Y/1H-WS₂ free-standing monolayer with two adjacent top-face S monovacancies (one Y atom), transition state for permeation through the layer / r²SCAN+rVV10 / distortion energy of the sheet 7.53 eV